Computed values

1. barium strontium arsenide (BaSr₂As) [R3m]: r2SCAN+rVV10 elastic tensor component C11 35.2 GPa, elastic tensor component C12 12.6 GPa, elastic tensor component C13 6.5 GPa, elastic tensor component C33 22.2 GPa, elastic tensor component C44 5.2 GPa, elastic tensor component C14 -1.5 GPa